DFT results

| Compound | Symmetry | Functional | Result |
|---|---|---|---|
| Ga$_{7}$MgAc$_{2}$ | P$\bar{4}$m2 | r²SCAN | ω$_{p}$ 4.16 eV; rms band velocity at the Fermi level 7.31 ×10⁵ m/s; ρ·λ 22.9 ×10⁻¹⁶ Ω m²; lowest free-carrier plasma energy 2.61 eV; maximum plasma frequency 4.75 eV; figure of merit ρλ along the optimal transport axis 18.5 ×10⁻¹⁶ Ω m² |
| Cm2SiI2 | P-3m1 | r2SCAN+rVV10 | ω$_{p}$ 1.40 eV; rms band velocity at the Fermi level 4.55 ×10⁵ m/s; ρ·λ 128 ×10⁻¹⁶ Ω m²; lowest free-carrier plasma energy 0.26 eV; maximum plasma frequency 1.71 eV; figure of merit ρλ along the optimal transport axis 86.3 ×10⁻¹⁶ Ω m² |
| CoMo$_{2}$TiP$_{4}$ | P$\bar{3}$m1 | r²SCAN | ω$_{p}$ 3.68 eV; rms band velocity at the Fermi level 3.61 ×10⁵ m/s; ρ·λ 14.1 ×10⁻¹⁶ Ω m²; lowest free-carrier plasma energy 3.56 eV; maximum plasma frequency 3.91 eV; figure of merit ρλ along the optimal transport axis 13.9 ×10⁻¹⁶ Ω m² |
| InY$_{6}$Si$_{2}$Se$_{3}$ | C2/m | r2SCAN+rVV10 | ω$_{p}$ 2.12 eV; rms band velocity at the Fermi level 3.52 ×10⁵ m/s; ρ·λ 42.4 ×10⁻¹⁶ Ω m²; lowest free-carrier plasma energy 1.60 eV; maximum plasma frequency 2.36 eV; figure of merit ρλ along the optimal transport axis 34.3 ×10⁻¹⁶ Ω m² |
| Ag14AlSi | Amm2 | r²SCAN | ω$_{p}$ 5.84 eV; rms band velocity at the Fermi level 8.79 ×10⁵ m/s; ρ·λ 13.9 ×10⁻¹⁶ Ω m²; lowest free-carrier plasma energy 5.29 eV; maximum plasma frequency 6.14 eV; figure of merit ρλ along the optimal transport axis 12.6 ×10⁻¹⁶ Ω m² |
| AlNiCoZr | F$\bar{4}$3m | r²SCAN | ω$_{p}$ 3.26 eV; rms band velocity at the Fermi level 5.70 ×10⁵ m/s; ρ·λ 27.4 ×10⁻¹⁶ Ω m²; spin polarization of the current 100 % |
| Mg2PdPt9 | P4/mmm | r²SCAN | ω$_{p}$ 4.58 eV; rms band velocity at the Fermi level 3.77 ×10⁵ m/s; ρ·λ 9.69 ×10⁻¹⁶ Ω m²; lowest free-carrier plasma energy 4.17 eV; maximum plasma frequency 4.77 eV; figure of merit ρλ along the optimal transport axis 9.08 ×10⁻¹⁶ Ω m² |
| Cu$_{9}$Mg$_{3}$La$_{2}$ | C222 | r²SCAN | ω$_{p}$ 3.84 eV; rms band velocity at the Fermi level 4.70 ×10⁵ m/s; ρ·λ 17.0 ×10⁻¹⁶ Ω m²; lowest free-carrier plasma energy 3.57 eV; maximum plasma frequency 4.17 eV; figure of merit ρλ along the optimal transport axis 14.0 ×10⁻¹⁶ Ω m² |